Formula & Symmetry & Functional & Result \\
\hline
Cs$_2$YP$_2$S$_7$ & #5 & r2SCAN+rVV10 & electron DOS mass m$_{de}$ 2.1 m0; effective density of states in the conduction band at room temperature 7.8e+19 cm⁻³; energy distance from the lowest conduction band to the next 0.08 eV; effective mass (holes) 1.4 m0; valence-band density-of-states effective mass 2.3 m0; VB effective density of states at room temperature 8.6e+19 cm⁻³ \\
Pb$_2$VBr$_6$ & #148 & r2SCAN+U+rVV10 & electron DOS mass m$_{de}$ 0.47 m0; effective density of states in the conduction band at room temperature 8.1e+18 cm⁻³; energy separation to the next conduction band of the same spin 0.86 eV; effective mass (holes) 7.6 m0; valence-band density-of-states effective mass 11 m0; VB effective density of states at room temperature 8.7e+20 cm⁻³ \\